Within r²SCAN, Zr3GeO8 (Pmmm) (ε = +3% along [010], all other strain components zero) is found to have a hole mass (harmonic mean over directions) of 2.126 m_e, an energy relative to the unstrained cell of 13.18 meV/atom and a uniaxial stress, positive in tension of 11.60 GPa. A freestanding sheet of Ga6Se5S was studied in r²SCAN (remark: doubtful), where its hole mass (harmonic mean over directions) equals 3.319 m_e. Within GLLB-SC, WMoO6 (Amm2) (remark: doubtful) is found to have a hole mass (harmonic mean over directions) of 2.369 m_e. Within DFT-LDA, SnSi4C5 (R3m) is found to have a hole mass (harmonic mean over directions) of 0.602 m_e. Within r²SCAN, SnSiGe2O8 (C2/m) (C2/m-ordered, unlike-pair fraction 33%) is found to have a hole mass (harmonic mean over directions) of 1.390 m_e and an energy relative to the P-1 order of 28.23 meV/atom. A freestanding sheet of BiSb5Te9 (uniaxially strained by +0.5% along a shortest lattice vector) was studied in WC, where its hole mass (harmonic mean over directions) equals 0.682 m_e. hexagonal La2O3 (P-3m1) (-0.8% biaxial strain in the (0001) plane) was studied in TPSS (remark: doubtful), where its hole mass (harmonic mean over directions) equals 1.684 m_e. Within r²SCAN, SnWO5 (Cm) ((001) in-plane biaxial strain of +1.5%, no out-of-plane cell relaxation) (remark: doubtful) is found to have a hole mass (harmonic mean over directions) of 5.791 m_e. h-BN (P63/mmc) was studied in DFT-LDA (remark: doubtful), where its hole mass (harmonic mean over directions) equals 0.894 m_e. TiO2 (Fm-3m) (in the unit cell of HfO2) was studied in GGA-PBEsol, where its hole mass (harmonic mean over directions) equals 0.576 m_e. Measurements on unstrained TiO2 (anatase, I41/amd) find a hole mass of 0.8 m_e (298 K). ScGaAl2N4 (Cm) ([010] axis strained uniaxially by -3%) was studied in GGA-PBEsol, where its hole mass (harmonic mean over directions) equals 1.159 m_e, its energy relative to the unstrained cell equals 8.751 meV/atom and its uniaxial stress, positive in tension equals -8.091 GPa. TiSi4C5 (Imm2) was studied in GFN1-xTB (tight binding) (remark: doubtful), where its hole mass (harmonic mean over directions) equals 1.407 m_e. Within r2SCAN+D3(BJ), InB6N7 (Fmm2) is found to have a hole mass (harmonic mean over directions) of 1.179 m_e. alpha-Ge3N4 ((0001) biaxial strain, ε = -1%) was studied in GGA-PBEsol (remark: doubtful), where its hole mass (harmonic mean over directions) equals 1.394 m_e. Within GGA-PBEsol, ScGa2N3 (Imm2) (remark: doubtful) is found to have a hole mass (harmonic mean over directions) of 1.985 m_e. Within TPSS, MgZn2In2O6 (R3m) ((0001) biaxial strain, ε = +2.4%) (remark: doubtful) is found to have a hole mass (harmonic mean over directions) of 2.786 m_e. Within vdW-DF2, W4S7Te (Cm) ([100] axis strained uniaxially by +0.8%) is found to have a hole mass (harmonic mean over directions) of 0.743 m_e. Mg2Zn3O5 (Imm2) (-2.25% biaxial strain in the (001) plane) was studied in GGA-PBEsol (remark: doubtful), where its hole mass (harmonic mean over directions) equals 0.772 m_e. Zn2As2O7 (C2/m) ((010) biaxial strain, ε = +2.4%) was studied in PBE+D3(BJ), where its hole mass (harmonic mean over directions) equals 1.661 m_e. Within GGA-PBEsol, YSc2InN4 (I4/mmm) (under +2.25% shear between [110] and [001]) (remark: doubtful) is found to have a hole mass (harmonic mean over directions) of 0.424 m_e. W4SSe7 (P3m1) ([11-20] axis strained uniaxially by -3%) was studied in GFN1-xTB (tight binding), where its hole mass (harmonic mean over directions) equals 0.992 m_e, its energy relative to the unstrained cell equals 10.39 meV/atom and its uniaxial stress, positive in tension equals -6.250 GPa. Within GGA-PBEsol, 15R-ZnS (R3m) (-3.6% uniaxial strain along [11-20], other dimensions held) is found to have a hole mass (harmonic mean over directions) of 0.426 m_e, an energy relative to the unstrained cell of 11.04 meV/atom and a uniaxial stress, positive in tension of -4.936 GPa. Measurements on unstrained ZnS (wurtzite, P63mc) find a hole mass of 0.6 m_e. Within DFT-LDA, a sheet of Ge2PBr (remark: doubtful) is found to have a hole mass (harmonic mean over directions) of 0.497 m_e. rutile GeO2 was studied in GGA-PBE, where its hole mass (harmonic mean over directions) equals 1.334 m_e. Ga8TeSe7 (P3m1) was studied in PBEsol+D3, where its hole mass (harmonic mean over directions) equals 0.275 m_e. Within GGA-PBE, cristobalite-type BPO4 (I-4) (+1% uniaxial strain along [100]) (remark: doubtful) is found to have a hole mass (harmonic mean over directions) of 3.845 m_e. θ-Al2O3 (C2/m) (+1.6% uniaxial strain along [010]) was studied in AM05, where its hole mass (harmonic mean over directions) equals 4.269 m_e. Within rev-vdW-DF2, TeBr2 (P42/mnm) is found to have a hole mass (harmonic mean over directions) of 0.572 m_e. Within r²SCAN, Cs2SrV4O12 (P4/mmm) is found to have a hole mass (harmonic mean over directions) of 2.829 m_e. AgReO4 (I41/a) ((100) in-plane biaxial strain of +3.6%, no out-of-plane cell relaxation) was studied in WC (remark: doubtful), where its hole mass (harmonic mean over directions) equals 2.292 m_e. gamma-GaSe (R3m) was studied in r2SCAN+D3(BJ), where its hole mass (harmonic mean over directions) equals 0.314 m_e. As measured, GaSe (phase not stated) has a hole mass of 0.5 m_e (density-of-states, approximate value, p-type, Hall constant). Within GGA-PBEsol, MgZnSe2 (Cm) ([001] axis strained uniaxially by -2.4%) is found to have a hole mass (harmonic mean over directions) of 0.385 m_e, an energy relative to the unstrained cell of 2.422 meV/atom and a uniaxial stress, positive in tension of -1.271 GPa.